| Compound | Space group | Theory | Total magnetic moment per atom [Bohr magnetons per atom] |
|---|---|---|---|
| Co3AlB | #221 | DFT (LDA) | 0.00 |